Simulation summary

Compound & Symmetry & Case & Theory & Remark & E$_{form}$(ε$_{biax}$ = -2%) − E$_{form}$(ε$_{biax}$ = 0), (001) plane, q = +1, E$_F$ = E$_V$ [meV] \\
\hline
wurtzite ZnO & P6$_3$mc & $\mathrm{Ag_{Zn}}$–$\mathrm{Al_{Zn}}$ complex, global-minimum configuration found for each charge state & HSE06 & it may have changed its form; not checked against measurements & 77 \\